Calculated properties

## baddeleyite-type hafnium oxide, molybdenum interstitial defect, in its lowest form at each charge
DD-r2SCAN results
remark: the spin is unsure; not checked against measurements
E(+1/0) - E_VBM: 5.00 eV
linear pressure coefficient of ε(+1/0) − E_VBM: 2 meV/GPa
pressure coefficient of EC − ε(+1/0): 6 meV/GPa

## 4H-silicon carbide, oxygen-for-carbon substitution paired with a hydrogen interstitial defect, in its lowest form at each charge
r²SCAN results
remark: its two charges lie on unlike sites or axes; not checked against measurements
E(+1/−1) - E_VBM: 2.51 eV
linear pressure coefficient of ε(+1/-1) − E_VBM: 5 meV/GPa
pressure coefficient of EC − ε(+1/-1): -3 meV/GPa

## beta-Si3N4 (P63/m), Y on Si's site
DD-RSH-CAM results
remark: this method missed its lab check
E(0/−1) - E_VBM: 1.32 eV
E_CBM - E(0/−1): 5.57 eV

## InGaZnO4 (P2/m), W on In's site next to a vacancy of In, with its cations ordered, in its lowest form at each charge
HSE results
remark: not checked against measurements
E(+1/0) - E_VBM: 0.87 eV
linear pressure coefficient of ε(+1/0) − E_VBM: -14 meV/GPa
pressure coefficient of EC − ε(+1/0): 37 meV/GPa